Computed values

- triclinic Mg2VWO6 (P1): r2SCAN+U mean Bader charge on magnesium atoms 1.76 e, mean Bader charge on vanadium atoms 1.96 e, mean Bader charge on tungsten atoms 2.87 e, mean Bader charge on oxygen atoms -1.39 e
- Cs4In3PuBr12 (Im-3m): r2SCAN+rVV10 ΔHf -1.56 eV per atom
- monoclinic Ba2In2Sn3 (C2/m): DFT (r2SCAN) ΔHf -0.55 eV per atom
- hexagonal Ca2Cu2SbP (P-6m2): DFT (r2SCAN) ΔHf -0.83 eV per atom
- rhombohedral KOCN (R3m): r2SCAN + spin-orbit coupling hole-band spin splitting 0.00 meV, conduction-band spin splitting Δc 0.00 meV
- triclinic ZrTi3Zn (P-1): DFT (r2SCAN) plasma energy ħω_p 2.13 eV, rms electron group velocity at EF 1.68 ×10⁵ m/s, ρ0λ product 19.9 ×10⁻¹⁶ Ω m², lowest free-carrier plasma energy 1.74 eV, ħω_p (max) 2.47 eV, product of bulk resistivity and mean free path (ρ0λ) along the optimal axis 15.4 ×10⁻¹⁶ Ω m²
- Mg6GeO8 (Fm-3m): DFT (r2SCAN) density of states effective mass for electrons 0.38 m_0, CB effective density of states at 300 K 5.8e+18 per cm³, energy separation between the two lowest conduction bands 2.98 eV, mh* 3.3 m_0, m*_DOS,h 12 m_0, 300 K effective density of valence-band states NV 1.1e+21 per cm³
- sibirskite (CaBO2(OH)): DFT (r2SCAN) elastic tensor component C11 110 GPa, elastic tensor component C12 56.1 GPa, elastic tensor component C13 57.5 GPa, elastic tensor component C22 197 GPa, elastic tensor component C23 56.9 GPa, elastic tensor component C33 113 GPa
- tetragonal Y2Ni2Ag (P4/mbm): DFT (r2SCAN) plasma energy ħω_p 3.41 eV, rms electron group velocity at EF 3.44 ×10⁵ m/s, ρ0λ product 16.0 ×10⁻¹⁶ Ω m², lowest free-carrier plasma energy 3.36 eV, ħω_p (max) 3.51 eV, product of bulk resistivity and mean free path (ρ0λ) along the optimal axis 14.9 ×10⁻¹⁶ Ω m²
- monoclinic Ca2MgBi2 (P2_1/c): r2SCAN+rVV10 elastic tensor component C44 19.8 GPa, elastic tensor component C55 13.4 GPa, elastic tensor component C66 22.8 GPa, elastic tensor component C15 6.0 GPa, elastic tensor component C25 0.5 GPa, elastic tensor component C35 2.8 GPa
- cubic Cu2ZrIn (Fm-3m): DFT (r2SCAN) Cu 3d projected DOS at the Fermi level (states/eV per Cu atom) 0.075, Zr 4d projected DOS at the Fermi level (states/eV per Zr atom) 0.75, In 5s projected DOS at the Fermi level (states/eV per In atom) 0.009, In 5p projected DOS at the Fermi level (states/eV per In atom) 0.19
- tetragonal Ca2NiPd4Ge3 (P-4m2): DFT (r2SCAN) density of states at the Fermi energy 0.62 per eV per atom
- Cu2HgGeTe3S (Cm): r2SCAN+rVV10 Cu 3d projected DOS at the Fermi level (states/eV per Cu atom) 0.018, Hg 5d projected DOS at the Fermi level (states/eV per Hg atom) 0.001, Ge 4s projected DOS at the Fermi level (states/eV per Ge atom) 0.003, Ge 4p projected DOS at the Fermi level (states/eV per Ge atom) 0.002, Te 5s projected DOS at the Fermi level (states/eV per Te atom) 0.001, Te 5p projected DOS at the Fermi level (states/eV per Te atom) 0.021
- tetragonal LaZn2In2 (I4/mmm): DFT (r2SCAN) (remark: metallic, and in good metals electrons carry most of the heat) bulk modulus divided by modulus of rigidity 1.56, compressional wave velocity 4.20 km s⁻¹, transverse wave speed cT 2.47 km s⁻¹, average sound velocity 2.74 km s⁻¹, T_Debye 289 K, minimum lattice thermal conductivity κ_min 0.64 W m-1 K-1
- hexagonal Pd6SiAs2 (P-62m): DFT (r2SCAN) ρλ figure of merit along the worst transport axis 18.1 ×10⁻¹⁶ Ω m²
- tetragonal TiTa4Nb4 (I4/mmm): DFT (r2SCAN) ΔHf 0.02 eV per atom